| crystal | symmetry | system | functional | remark | result |
|---|---|---|---|---|---|
| CrNi2Rh | P4/mmm | - | r2SCAN+rVV10 | doubtful | total magnetic moment per atom 0.34 μB per atom |
| CaZnO2 | Pnma | (001) surface, 16.0 Å film | HSE06 | - | average nearest-neighbour interatomic distance 2.025 Å; distance between the top and bottom atomic planes of the slab 15.54 Å; minimum nearest-neighbour distance 1.853 Å |
| inverse spinel dimagnesium titanate | Imma | neutral missing Mg atom (4-fold site), supercell of 28 atoms | PBEsol | - | net spin magnetic moment per cell 2 μ_B; largest single-site spin moment (m_max) 0.422 μ_B |
| Cs2AgCoI6 | P-3m1 | - | HSE06 | - | electron band mass 1.20 m₀ |
| Co2FeAl | Fm-3m | substitutional Ag impurity at the Co site, dopant: Ag, 6.25% | r2SCAN | - | electronic DOS in a window of about ±0.4 eV centered on the Fermi energy 0.256 states/eV per atom; DOS spin polarization near E_F 33.30 %; net spin magnetic moment per cell 42 μ_B; largest single-site spin moment (m_max) 3.019 μ_B |
| Mo3S2SeTe3 | Cm | nanosheet, 2-layer slab | LDA | - | calculated minimum direct band gap 0.920 eV |
| YScCS | P63mc | (11-20) surface, 7.1 Å film | HSE06 | - | calculated bandgap energy 1.66 eV |
| TlHClBr | Cm | (010) surface, film thickness 7.5 Å | HISS | doubtful: it includes the strain energy of another functional's geometry | γ_surf 0.06 J/m^2 |
| WSi2C3 | I-4m2 | (100) surface, film thickness 9.3 Å | LDA | doubtful: it includes the strain energy of another functional's geometry | γ_surf 2.05 J/m^2 |
| In4Ga3As3Sb4 | P1 | substitutional Cd impurity at the In site (site 1 of 4), 1-in-8 replacement | r2SCAN+rVV10 | - | calculated energy gap between occupied and unoccupied states 0.000 eV |
| Pb4S2SeTe | R-3m | neutral Pb-on-Te antisite, 32-atom cell, from the pure elements | HSE06 | doubtful: it includes the strain energy of another functional's geometry | E_f 2.81 eV |
| LaYPd4Al2 | P-6m2 | substitutional Cd impurity at the Al site, 1-in-8 replacement | OFR2 | - | electronic DOS in a window of about ±0.4 eV centered on the Fermi energy 0.543 states/eV per atom |